With PBEsol, we obtain for Ga4Br7 in R-3m (+1.5% biaxial strain in the (0001) plane, other dimensions held) a harmonic mean of the directional hole effective masses of 2.124 mₑ, an E_strain of 1.325 meV/atom and a mean in-plane normal stress in the tension-positive convention of 0.475 GPa.
Calculations on GaAlO3 in Cm with PBE+D2 (remark: doubtful) yield a harmonic mean of the directional hole effective masses of 3.586 mₑ.
With AM05, we obtain for TiSiO4 in F-43m (remark: doubtful) a harmonic mean of the directional hole effective masses of 1.642 mₑ.
Calculations on stannic fluoride in I4/mmm (ε_biax = +0.8% in the (001) plane) with r2SCAN+D3(BJ) yield a harmonic mean of the directional hole effective masses of 3.151 mₑ, an E_strain of 1.033 meV/atom and a mean in-plane normal stress in the tension-positive convention of 2.459 GPa.